{"compound": "monoclinic Si2Se3", "space_group": "C2", "method": "r²SCAN+rVV10", "mean atomic volume [A^3/atom]": 26.3}
{"compound": "monoclinic K7P3", "space_group": "P2_1/m", "method": "HSE06 with spin-orbit coupling", "HSE06 energy gap without minus with spin-orbit interaction [eV]": 0.00}